Co3Ni (Pm-3m), (111) slab
functional: DFT (r2SCAN)
vacuum work function: 4.98 eV

Ba2Ru2Cu4As5 (I4/mmm), (105) slab
functional: DFT (r2SCAN)
vacuum work function: 4.09 eV

Zr2InC (Cmcm), (061) surface
functional: DFT (r2SCAN)
vacuum work function: 4.14 eV

YThSi2 (P21/m), (10-2) surface
functional: DFT (r2SCAN)
vacuum work function: 3.55 eV

Ni3Pd4 (C2/m), (001) surface
functional: DFT (r2SCAN)
vacuum work function: 4.70 eV

CrAs (P63/mmc), (20-23) surface
functional: DFT (r2SCAN)
vacuum work function: 4.74 eV

CaPd2Ga2 (Fddd), (111) slab
functional: DFT (r2SCAN)
vacuum work function: 3.15 eV

Ti3PbC2 (P63/mmc), (0001) surface
functional: DFT (r2SCAN)
vacuum work function: 4.64 eV

ScNi4Si (Cmmm), (201) slab, spin-paired calculation
functional: DFT (PBEsol)
vacuum work function: 4.61 eV

LaOs2B2 (Fddd), (131) slab
functional: r2SCAN+rVV10
vacuum work function: 3.70 eV

Co3Ni2Pd (C2/m), (10-1) slab
functional: DFT (r2SCAN)
vacuum work function: 4.87 eV

CoNiAl2 (Fm-3m), (110) slab
functional: DFT (r2SCAN)
vacuum work function: 4.84 eV

ErNiAl4Ge2 (R-3m), (0001) slab, spin-paired calculation
functional: DFT (LDA)
vacuum work function: 2.80 eV

Hf5Si3B (P63/mcm), (21-30) slab
functional: DFT (r2SCAN)
vacuum work function: 4.41 eV

RbPd2As2 (C2/m), (001) slab
functional: DFT (r2SCAN)
vacuum work function: 0.88 eV

orthorhombic Pt3Si, (011) slab
functional: DFT (r2SCAN)
vacuum work function: 5.37 eV